First-principles data

[optB88-vdW] orthorhombic Y₂Ni₈GaAl (space group Cmmm, #65), biaxially strained by +1% in the (010) plane: electronic DOS in a window of about ±0.4 eV centered on the Fermi energy = 0.642 states/eV per atom
[GGA-PBE] CsCl-type KBr, using the TlBr cell parameters: mean NN distance = 3.503 Å, ⟨dNN⟩ (K site, 8-fold coordination) = 3.503 Å